Task: estimate the HSE06+D3 result for ZrSn3SSe7 [P3m1].
Answer: average volume per atom 26.0 A^3/atom

Q: What does DFT (PBEsol) give for KCaTa2O6 [Fm-3m] (on the lattice of KBaTa2O6)?
A: The ν_VRH is 0.268, the longitudinal sound velocity vl (polycrystalline) is 6.690 km/s, the S-wave velocity of the polycrystalline material is 3.769 km/s and the Debye temperature derived from elastic moduli is 529.4 K.

Q: What does TM give for Ag5Sn2 [P-1]?
A: The average DOS within approximately ±0.2 eV of the Fermi level is 0.324 states/eV per atom.

Q: What does vdW-DF3-opt2 give for CCr2La2Si2 [I4/mmm, #139] (2 GPa)?
A: The average volume per atom is 17.5 A^3/atom.

Q: What does r²SCAN+D3(BJ) give for As2S3 (diarsenic trisulfide) [P-1, #2] (+1.5% [010] uniaxial strain)?
A: The hole effective mass (harmonic mean over directions) is 1.423 m₀, the strain energy Es is 0.280 meV/atom and the σ_uniaxial (tensile > 0) is 0.320 GPa.

Q: What does PBEsol+DMFT give for MnPd7 [I4/mmm, #139]?
A: The maximum PM-phase persistent d-shell moment is 4.207 μB and the highest instantaneous on-site magnetic moment of the d electrons is 4.275 μB.

Task: estimate the DFT (PBEsol) result for Ga2Al4P5As [P3m1] (-3% biaxial strain in the (0001) plane).
Answer: strong optical absorption onset E_onset at 10 μm⁻¹ 2.928 eV, reflectivity R(λ = 589 nm) 31.67 %, n at 589 nm 3.574, extinction coefficient κ (λ = 589 nm) 0.026, n at 193 nm 1.306 and extinction coefficient κ (λ = 193 nm) 2.808

Task: estimate the DFT (PBEsol) result for Ag3Pt6Rh [P3m1, #156].
Answer: average volume per atom 15.3 A^3/atom

Q: What does MS1 give for Pb7Si2Sn7 [P3m1, #156]?
A: The average DOS within approximately ±0.4 eV of the Fermi level is 0.217 states/eV per atom.

Task: estimate the r2SCAN meta-GGA result for Ag2S2Sr [I41/amd, #141] (+1.5% [100] uniaxial strain).
Answer: hole effective mass (harmonic mean over directions) 0.521 m₀, strain energy Es 0.829 meV/atom and σ_uniaxial (tensile > 0) 0.806 GPa

Task: estimate the rev-vdW-DF2 result for Br2I4Sn3 [P-3m1, #164] (4 GPa).
Answer: computed energy band gap 1.22 eV

Q: What does r²SCAN+D3(BJ) give for AuO2Sc [R-3m, #166] (same cell size and shape as AgScO2)?
A: The electron effective mass m* is 0.60 m₀.

Q: What does DFT (PBEsol) give for Ta8Sb [I4/mmm]?
A: The min. optical phonon freq. at Γ (imag. as negative) is 52.27 cm⁻¹.

Task: estimate the MACE-MPA-0 (machine-learned potential) result for La4PSnTe2 [P2/m, #10].
Answer: average volume per atom 33.0 A^3/atom

Task: estimate the HSE06 hybrid DFT result for Zn2In2GaGe [P1] (remark: doubtful: this method may have relaxed the cell to another structure than the given one).
Answer: average DOS within approximately ±0.2 eV of the Fermi level 0.307 states/eV per atom

Q: What does BLYP give for ilmenite-type ZnTiO3 [R-3]?
A: The average volume per atom is 11.0 A^3/atom.

Q: What does CHGNet 0.3.0 (machine-learned potential) give for Al5HfNi2 [I4/mmm, #139] (ε_biax = -3% in the (001) plane)?
A: The strain energy Es is 6.638 meV/atom and the half-trace of the in-plane stress tensor (compression negative) is -2.828 GPa.

Q: What does DFT (PBEsol) give for C2Mo2Nb [R-3m, #166]?
A: The K0 is 297 GPa.

Q: What does DFT-LDA give for AsGeS3 [C2/m, #12]?
A: The electron effective mass m* is 0.45 m₀.

Q: What does LAK give for TaSi2 (tantalum disilicide) [Pnma, #62]?
A: The average DOS within approximately ±0.4 eV of the Fermi level is 0.342 states/eV per atom.

Task: estimate the mBEEF result for LaLuN4O2Ta2 [Fmm2, #42].
Answer: hole effective mass (harmonic mean over directions) 0.477 m₀ and median ħω of optical transitions 4.949 eV

Task: estimate the PET-OMAD-S (machine-learned potential) result for C3Mo2V2 [R3m, #160].
Answer: c44 91.66 GPa, ν_VRH 0.314, longitudinal sound velocity vl (polycrystalline) 7.519 km/s, S-wave velocity of the polycrystalline material 3.918 km/s and Debye temperature derived from elastic moduli 600.5 K

Q: What does PET-MAD-S 1.6 (machine-learned potential) give for AlRh2Ta [P4/mmm, #123] (-1% [110] uniaxial strain)?
A: The strain energy Es is 0.890 meV/atom and the σ_uniaxial (tensile > 0) is -1.972 GPa.

Task: estimate the PBE+U result for DyGdNi2 [Pm, #6].
Answer: ΔHf -0.42 eV per atom